Simulation summary

clean NiAl(110), C atom (in C4F4; bonded to F and 2 C) of reacted hexafluorobutadiene (split into 2 × F (on Al) and C4F4 (on Al and Ni)), areal coverage of 1.08 per square nanometer
functional: r2SCAN+rVV10
remark: other products may be lower
bond length C-F: 1.34 Å
shortest bond length C-C: 1.38 Å
longest bond length C-C: 1.46 Å
height above the adsorbate-free surface's top heavy atom: 2.2 Å

CoSi$_{2}$(111) (bare, Si-Co-Si termination), C atom (in CF; bonded to F, and to 2 Si and 2 Co of the surface) of reacted CF2 (split into CF (on Co and Si) and F (on Si)), areal coverage of 0.91 per square nanometer
functional: r2SCAN+rVV10
remark: other products may be lower
bond length C-F: 1.40 Å
shortest bond length C-Si (to the surface): 1.83 Å
longest bond length C-Si (to the surface): 2.06 Å
shortest bond length C-Co (to the surface): 1.96 Å
longest bond length C-Co (to the surface): 2.04 Å
height above the adsorbate-free surface's top heavy atom: 0.3 Å

Ru(0001)-p(2×2)-O (θ = 1/4, hcp sites), C atom (in C4F5; bonded to F and C, and to O of the surface) of reacted hexafluorobutadiene (split into F (on Ru) and C4F5 (on O and Ru)), areal coverage of 0.99 per square nanometer
functional: r2SCAN+rVV10
remark: other products may be lower
bond length C-F: 1.31 Å
bond length C-C: 1.49 Å
bond length C-O (to the surface): 1.22 Å
height above the adsorbate-free surface's top heavy atom: 1.5 Å

α-cristobalite SiO$_{2}$(101) with 4.9 Q³ silanols/nm², C atom (in CF2; bonded to 2 F, and to O and Si of the surface) of reacted CF2 (turned into CHF2O (with OH from the slab, on Si)), areal coverage of 0.61 per square nanometer
functional: r2SCAN+rVV10
remark: other products may be lower
bond length C-F: 1.37 Å
bond length C-O (to the surface): 1.38 Å
bond length C-Si (to the surface): 1.91 Å
height above the adsorbate-free surface's top heavy atom: 0.4 Å